Calculations on Au incorporated on the Ni sublattice (Au$_{Ni}$) in Rh$_{3}$NiZn$_{4}$ (P4/mmm) (substituted fraction x = 1/4) with HSE yield a density of states within about 0.4 eV of the Fermi level of 0.312 states/eV per atom.